* InAsS4 in I-4, neutral In vacancy: r2SCAN+rVV10 change of the net moment by a vacancy 1 μB
* Rb₂MoS₄ in Pnma, No. 62: r2SCANh computed least direct gap 2.38 eV, computed band gap with spin-orbit coupling 2.38 eV, density 3.05 g/cm³, energy above competing phases -60 meV/atom
* TiS3 in P21/m, orbitals: S Ti: the single-layer tool (HSE06, on r2SCAN+D4's structure) band gap of a free layer in HSE06 1.11 eV
* La₁₁CuIn₈Ga₁₂O₄₈ in P1, No. 1: r2SCANh net moment 0.0 μB/atom
* Ge₂SbTe₄ in C2/m, No. 12, O in an interstitial position (Oᵢ): r2SCAN+rVV10 binding energy of one added O atom 1.14 eV, volume that one added O atom takes up 39.7 Å³, change of the cell's net moment with one O atom added 0.00 μB
* NaInAl₂Te₄ in I422, No. 97: DD-r2SCANH with spin-orbit coupling excess of the least direct gap over the band gap by DD-r2SCANH 0.05 eV
* Cs₃Mo₁₅Te₁₇ in P6₃/m, No. 176: r2SCAN+rVV10 volume 28 Å³/atom
* Ta₄N₅ in I4/m, No. 87: DFT (LDA) shear modulus 194 GPa, Young's modulus 487 GPa
* SrSiTeO₆ in P312, No. 149: DFT-r2SCAN net moment 0.0 μB/atom
* Ag₃BiSe₄ in Cm, No. 8: r2SCAN+rVV10 energy of formation -0.1 eV/atom
* RuPt₁₅B₁₆ in Cm, No. 8, Ru in dilute solid solution: DFT-r2SCAN heat of solution of the dopant 0.29 eV, heat of solution of the dopant at saturation 1.22 eV, change of volume by one atom of the dopant -1.4 Å³, binding energy of the dopant with a vacancy -0.01 eV
* Ga₇Al₈Sb₁₇ in P1, No. 1, spin polarization neglected: HSEsol volume 29 Å³/atom
* Ca₅Nb₄O₁₅ in P3̄c1, No. 165: DFT-r2SCAN density 4.46 g/cm³, energy above competing phases 62 meV/atom, cohesive energy 6.43 eV/atom
* Ac₂SnTe in P4/mmm, No. 123: DFT-r2SCAN shear modulus 25.4 GPa, Young's modulus 64.9 GPa
* iridarsenite (IrAs₂): DFT-HSE06 computed least direct gap 1.59 eV, computed band gap with spin-orbit coupling 1.30 eV; vs experimental value: optical gap = 1.0 eV (298 K, approximate)
* TiAu₂ in I4/mmm, No. 139: DFT-r2SCAN density 14.49 g/cm³, energy above competing phases 5 meV/atom, cohesive energy 4.33 eV/atom, states at Fermi level 0.41 per eV per atom